Mo [Im-3m], ordered alloy with Y on 1 of 16 Mo sites, neutral Mo15Y cell of symmetry Pm-3m by r²SCAN -> mean lattice constant a (of the host's cell) 3.182 Å